{"formula": "reactant complex for gas-phase abstraction from Ti(CH3)Cl3 by atomic hydrogen to give Ti(CH2)Cl3 and H2", "case": "spin multiplicity 2", "xc": "PW6B95-D3(BJ)//ωB97X-D3(BJ)", "remark": "not checked against measurements", "H(298 K) − ΣH(free reactants, 298 K) [kJ/mol]": -1.0}
{"formula": "the product complex of the gas-phase protolysis Ni(CH2CHCH2)2 + PH3 → Ni(CH2CHCH2)(PH2) + CH3CHCH2", "case": "singlet", "xc": "r2SCAN-D4//ωB97X-D3(BJ)", "remark": "not checked against measurements", "H(298 K) − ΣH(free reactants, 298 K) [kJ/mol]": -58.3}